With DFT (r2SCAN), we obtain for an O atom (bonded to 1 In and 2 Zn; 3.07 Å from the defect) at interstitial H (charge -1; as H on metal; nearest metals Zn at 1.6 Å, Zn at 2.0 Å, Zn at 2.6 Å, Ga at 3.1 Å and Ga at 3.2 Å) in low-density a-InGaZnO4 (ρ = 5.53 g/cm³) (remark: such values missed their lab check; a learned potential made the glass; usually not the lowest form at this charge) a ¹⁷O QCC (C_Q) of 4.89 MHz and an EFG asymmetry parameter η of 0.36.